Q: What does r2SCAN on r2SCAN+rVV10 geometries give for a surface Ru atom (bonded to H and 9 Ru, and to C of the adsorbate; level with the adsorbate-free surface's top heavy atom) beside reacted EtI (split into C2H5 (on Ru) and I (on Ru)) on clean Ru(0001) surface (adsorbate coverage of 0.99 per nm²) (remark: other products may be lower)?
A: The Bader charge of Ru (ground state) is 0.05 e and the Bader charge of Ru (with the core hole, counting its charge) is -0.23 e.